Calculated properties

formula & symmetry & system & method & remark & result \\
\hline
GaAu2BaGe & P4/nmm & (100) slab, 4.6 Å thick layer & DFT (LDA) & doubtful & average DOS within approximately ±0.2 eV of the Fermi level 0.462 states/eV per atom \\
Nb3Ti2N5 & I4/mmm & (110) slab, 8.6 Å thick layer & hybrid DFT (HSE06) & - & average DOS within approximately ±0.2 eV of the Fermi level 0.292 states/eV per atom \\
Co4PtNi3 & R3m & (11-20) surface, 3.8 Å film & DFT (PBEsol) & doubtful & average DOS within approximately ±0.2 eV of the Fermi level 1.490 states/eV per atom; spin polarization around the Fermi energy -66.71 % \\
GaAu4Hf & - & (100)-oriented slab, ~7 Å slab cut parallel to {110} of the tetragonal parent structure, with Ag occupying the outermost Au sites & hybrid DFT (HSE06) & - & average DOS within approximately ±0.2 eV of the Fermi level 0.414 states/eV per atom \\
NbHf2Te2 & I4/mmm & 2D sheet, N = 2 layers & DFT (LDA) & doubtful & average DOS within approximately ±0.2 eV of the Fermi level 0.522 states/eV per atom \\
AlZn2Ti5 & I4/mmm & (100) slab, 9.9 Å thick layer & hybrid DFT (HSE06) & - & average DOS within approximately ±0.2 eV of the Fermi level 0.694 states/eV per atom \\
AlAu4 & P2_13 & (001) slab, 10.4 Å thick layer & N12 & - & average DOS within approximately ±0.2 eV of the Fermi level 0.293 states/eV per atom \\
NiTi2As & P2_1/m & (010) slab, 5.4 Å thick layer & hybrid DFT (HSE06) & - & average DOS within approximately ±0.2 eV of the Fermi level 0.746 states/eV per atom \\
Ag3Pd2Mg3 & P-62m & (10-10) slab, 18.8 Å thick layer & hybrid DFT (HSE06) & - & average DOS within approximately ±0.2 eV of the Fermi level 0.283 states/eV per atom \\
Y2SbTe & R-3m & (11-20) slab, 6.5 Å thick layer & DFT (PBEsol) & - & average DOS within approximately ±0.2 eV of the Fermi level 0.509 states/eV per atom \\
Ag4CuAl3 & P2/m & (110) surface, 9.8 Å film & HSEsol & - & average DOS within approximately ±0.2 eV of the Fermi level 0.242 states/eV per atom \\
Ag2Pt7 & P-31m & (0001) slab, 13.8 Å thick layer & DFT (r2SCAN) & - & average DOS within approximately ±0.2 eV of the Fermi level 1.102 states/eV per atom \\